According to r²SCAN, tetragonal Ga2In9Mg (space group P4/mmm) has an avg. Bader charge (Mg) of 1.42 e, an avg. Bader charge (In) of -0.13 e and an avg. Bader charge (Ga) of -0.12 e.